First-principles data

Within MACE-MPA-0 (machine-learned potential), InGaAlSb3 [Cm] is found to have a mean atomic volume of 31.8 Å³/atom.